DFT results

At the r2SCAN+rVV10 level, the reaction C=C + HF → C(F)-CH of one molecule with one C=C bond in hydrogenated amorphous carbon (a-C:H) with 36% H (modelled as C96H54) (at one 1.35 Å bond picked as typical, with the attacked C bonded to 3 C, and the double bond's other C to 1 H and 2 C at angles of 120° and 124° to the bond, in the product) (remark: the glass is a bond-switching model) shows a QTAIM charge of the attacked C center of 0.49 e, a Bader charge of the double bond's other C of 0.03 e, a q_Bader(F of the molecule) of -0.66 e and a Bader charge on the transferred H atom of -0.02 e.